Computed values

crystal, space group, system, method, remark, result
orthorhombic CaAg2Ge2, "Fmmm, no. 69", -, AM05, -, electronic DOS in a window of about ±0.4 eV centered on the Fermi energy 0.325 states/eV per atom
monoclinic ScInCrF6, "C2, no. 5", "(100) surface, 8.7 Å thick film", DFT (PBEsol), -, E_vac − E_VBM 4.83 eV
rhombohedral TiTa3Nb2Ge3, "R3, no. 146", -, MS1, -, electronic DOS in a window of about ±0.4 eV centered on the Fermi energy 0.517 states/eV per atom
triclinic niobium oxide dibromide, "P-1, no. 2", "two-dimensional structure, 1 monolayer", HSE06+D3(BJ), -, CBM depth below vacuum 4.57 eV
hexagonal Y3Ir2NiAl3, "P-62m, no. 189", "(10-10) surface, 12.0 Å thick film", hybrid DFT (HSE06), doubtful: it includes the strain energy of another functional's geometry, E_surf 1.62 J/m^2
tetragonal MgAgBi, "P4/nmm, no. 129", "(001) surface, 20.6 Å thick film", EV93, -, electronic DOS in a window of about ±0.2 eV centered on the Fermi energy 0.233 states/eV per atom
orthorhombic Ba2Sr3Pd, "Immm, no. 71", "(100) surface, 6.6 Å thick film", DFT (r2SCAN), -, E_surf 0.47 J/m^2
orthorhombic HfSn3O8, "Immm, no. 71", "neutral H_i, 24-atom supercell, elemental reference states", DFT (r2SCAN), -, energy of formation 1.61 eV
orthorhombic CaTi2O4, "Cmcm, no. 63", "Al_Ti, 1 in every 12 substituted", hybrid DFT (HSE06), -, substitution energy 0.49 eV
orthorhombic In2Ga3BAs6, "Pmm2, no. 25", "neutral Ga_In (site 1 of 2), 24 atoms per supercell", BEEF-vdW, -, calculated electronic gap between occupied and empty levels 0.046 eV
orthorhombic Cd4HgS4Se, "Imm2, no. 44", -, PBEsol+D3(BJ), -, calculated minimum direct energy gap 0.539 eV
tetragonal ordered Sr0.8Ca0.2Te, "I4/mmm, no. 139", "(110) surface, 9.8 Å thick film", DFT (PBEsol), -, CBM depth below vacuum 2.77 eV
cubic Sc2Co6B, "Fm-3m, no. 225", "neutral V_Sc, 36 atoms per supercell", hybrid DFT (HSE06), -, electronic DOS in a window of about ±0.4 eV centered on the Fermi energy 0.251 states/eV per atom; spin polarization near the Fermi level -56.45 %; M_tot per cell 31.56 Bohr magnetons; maximum site-projected spin moment 1.732 Bohr magnetons
NiAs-type aluminum phosphide, -, "(10-10) surface, 15.5 Å thick film", DFT-LDA, -, E_vac − EF 5.77 eV
LaAg2Zn, R-3m, "(10-10) surface, 7.9 Å film", r2SCAN+SOC, -, electronic DOS in a window of about ±0.2 eV centered on the Fermi energy 0.725 states/eV per atom
tetragonal Al2SiS, "I-42d, no. 122", -, DFT (PBEsol), -, ⟨ε∞⟩ 10.31; long-wavelength index of refraction (isotropic average) 3.211
orthorhombic Al4NPAs2, "Pmm2, no. 25", -, GAM, -, volume 19.1 A^3/atom
orthorhombic Ga4PAs2Sb, "Amm2, no. 38", "neutral V_P, 32 atoms per supercell", hybrid DFT (HSE06), -, calculated electronic gap between occupied and empty levels 0.000 eV
trigonal ordered HfSe1.4Te0.6, "P3m1, no. 156", "vanadium incorporated on the Hf sublattice (site 5 of 5), 1 in every 15 substituted", BEEF-vdW, -, electronic DOS in a window of about ±0.4 eV centered on the Fermi energy 0.248 states/eV per atom; spin polarization near the Fermi level 25.22 %; M_tot per cell 1.577 Bohr magnetons; maximum site-projected spin moment 1.741 Bohr magnetons
hexagonal Sc3RhGa3Si2, "P-62m, no. 189", "(10-10) surface, 17.0 Å thick film", DFT (r2SCAN), -, electronic DOS in a window of about ±0.2 eV centered on the Fermi energy 0.326 states/eV per atom
monoclinic InGa5PAs5, "Pm, no. 6", "neutral F_i, 24-atom supercell, elemental reference states", hybrid DFT (HSE06), doubtful: it includes the strain energy of another functional's geometry, energy of formation -1.30 eV
monoclinic HfTi3Ta4Cr4, "P2/m, no. 10", -, SevenNet-0 (machine-learned potential), -, B0 185 GPa
half-Heusler NaCdAs, -, "(110) surface, 4.6 Å thick film", hybrid DFT (HSE06), -, calculated bandgap energy 1.17 eV
monoclinic CoSeBr, "C2/m, no. 12", -, rVV10, -, volume 21.2 A^3/atom
BaMgAu2Zn, -, "(100) film, about 9 Å thick, with Pd for the outermost Au", hybrid DFT (HSE06), -, E_vac − EF 3.21 eV
tetragonal Hf4ZnGa, "P4/mcc, no. 124", -, DFT (PBEsol), -, lowest zone-center optical phonon frequency (negative if imaginary) 76.85 cm^-1
monoclinic Sr4AlGaTe8, "Pm, no. 6", -, hybrid DFT (HSE06), doubtful: it includes the strain energy of another functional's geometry, mixing energy relative to Sr2GaTe4 and Sr2AlTe4 in the P21/m structure 0.041 meV/atom
monoclinic potassium dithiomolybdate, "C2/c, no. 15", "(001) surface, 4.1 Å thick film", hybrid DFT (HSE06), -, E_vac − E_VBM 6.27 eV
FeCo2Ni, P3m1, "Cr substituting for Fe (next to 9 Fe and 3 Ni), 11.1% Cr", DFT (PBEsol), -, electronic DOS in a window of about ±0.4 eV centered on the Fermi energy 1.140 states/eV per atom; spin polarization near the Fermi level -32.05 %; M_tot per cell 42.16 Bohr magnetons; maximum site-projected spin moment 2.245 Bohr magnetons
tetragonal BaRuPF, "P4/nmm, no. 129", "(100) surface, 10.2 Å thick film", DFT (r2SCAN), -, E_surf 1.12 J/m^2
tetragonal Zr5AgIn4, "P4/mmm, no. 123", "(101) surface, 9.2 Å thick film", optB88-vdW, doubtful: it includes the strain energy of another functional's geometry, E_surf 1.69 J/m^2
orthorhombic ordered Ti5Ge1.5Si1.5, "Amm2, no. 38", "neutral Ge_Ti (next to 3 Ge, 3 Si and 2 Ti), 32-atom supercell, elemental reference states", DFT (r2SCAN), -, energy of formation 2.39 eV